At the r²SCAN level, Ni₂V₈O₁₅ (C2/c) shows a formation energy of -2.4 eV/atom.